Simulation summary

NdFe6Ga6 (space group Immm) by DFT (r2SCAN) -> formation energy per atom -0.24 eV per atom
SbO<sub>2</sub>(OH) (space group Fdd2) by DFT (r2SCAN) -> formation energy per atom -1.28 eV per atom
half-Heusler TiCoSb (space group F-43m) by DFT (r2SCAN) -> formation energy per atom -0.66 eV per atom
PaCF (space group C2/m) by DFT (r2SCAN) -> formation energy per atom -2.00 eV per atom